Computed values

r²SCAN on HSE06 geometries predicts that a vacancy of O next to a vacancy of Ti in tetragonal SrTiO3 in I4/mcm (charge -1, spin 1/2, on the O site with 4 Sr and 2 Ti at a mean 2.49 Å, about C1 symmetry, nucleus: Sr with 12 O at 2.64 to 3.02 Å, 3.02 Å from the atom with the most spin) (remark: this charge is never the stable one; some of the distortion may be the host's own) has a nuclear quadrupole coupling constant of ⁸⁷Sr of 26.1 MHz and a Voronoi spin population of the atom of 0.000 electrons.